First-principles data

PbS2 in Pnnm
functional: rVV10
cell volume per atom: 28.7 Å³/atom

Y2Mn4SnSi3 in Amm2
functional: DFT-r2SCAN
unit-cell parameter a: 5.625 Å
b: 5.590 Å
unit-cell parameter c: 10.85 Å
crystal density: 5.848 g/cm3
mean nearest-neighbour (NN) spacing: 2.536 Å